{"compound": "Mo(CO)6 adsorbed on hydroxylated monoclinic HfO2(001), with 7.6 bridging OH per nm²", "system": "coverage 0.95 per nm², intact", "method": "r2SCAN+rVV10", "shortest bond from adsorbate O to surface Hf [Å]": 3.04, "shortest hydrogen bond (O-H···O, from the surface's H to the acceptor) [Å]": 2.26, "largest change in Mo-C bond length on adsorption [Å]": -0.025}